First-principles data

DD-RSH-CAM with spin-orbit coupling gives GaIn2N3 in Cmc21, no. 36 a theoretical excess of the least direct gap over the band gap by DD-RSH-CAM of 0.00 eV.
DD-RSH-CAM with spin-orbit coupling predicts that YSiTe3 in R-3 has a theoretical excess of the least direct gap over the band gap by DD-RSH-CAM of 0.35 eV.
DD-RSH-CAM with spin-orbit coupling predicts that BiY3O6 in Ia-3, no. 206 has a theoretical excess of the least direct gap over the band gap by DD-RSH-CAM of 0.00 eV.
DD-RSH-CAM with spin-orbit coupling gives AlInN2 in I-42d, no. 122 a theoretical excess of the least direct gap over the band gap by DD-RSH-CAM of 0.00 eV.
DD-RSH-CAM predicts that Tm7P3S6 in P-31m, no. 162 (remark: 4f levels left out) has a theoretical excess of the least direct gap over the band gap by DD-RSH-CAM of 1.09 eV.
DD-RSH-CAM with spin-orbit coupling gives InGeSe3 in P-31m, no. 162 a theoretical excess of the least direct gap over the band gap by DD-RSH-CAM of 0.34 eV.
DD-RSH-CAM with spin-orbit coupling gives PaYO4 in I41/amd, no. 141 a theoretical excess of the least direct gap over the band gap by DD-RSH-CAM of 0.25 eV.
DD-RSH-CAM predicts that alpha-anhydrous magnesium sulfate has a theoretical excess of the least direct gap over the band gap by DD-RSH-CAM of 0.10 eV.
DD-RSH-CAM with spin-orbit coupling gives ThAl2SrO6 in I4/mmm, no. 139 a theoretical excess of the least direct gap over the band gap by DD-RSH-CAM of 0.00 eV.